DFT results

Formula	Symmetry	Functional	Remark	Mean distance from the W site to its first shell of neighbours [Å]
W5Ag3	#12	r²SCAN	doubtful: the result may have an error that comes from the set-up or the analysis	2.936
WTlOCl4	#12	r2SCAN+rVV10	doubtful: the cells may be in different spin or electronic states, so their differences needn't come from the stated change	1.894